Computed values

| Crystal | Space group | Case | Functional | Result |
|---|---|---|---|---|
| VPt2S6 | P-3m1 | at 2 GPa | HSE12s | maximum local spin moment 1.314 Bohr magnetons |
| CaRh2S6 | P-31m | - | HSE06 | E_f -0.6 eV per atom |
| Cu3NbSe3Te | R3m | - | PET-OMat-S+D3(BJ) (machine-learned potential) | second-order elastic constant C44 30.31 GPa; Voigt-Reuss-Hill Poisson ratio ν_VRH 0.249; longitudinal sound velocity vl (polycrystalline) 3.512 km s⁻¹; polycrystalline transverse sound velocity 2.030 km s⁻¹; θD from the mean sound velocity 239.1 K |
| C4F6 | R-3m | at 1.5 GPa | HSE06+D3 | computed minimum direct band gap 7.640 eV |